[PBE] antifluorite Mg2Ge in Fm-3m, In substituting for Ge, 1 in 8 (remark: doubtful): total magnetic moment per cell = 0.341 μB, maximum site-projected spin moment = 0.048 μB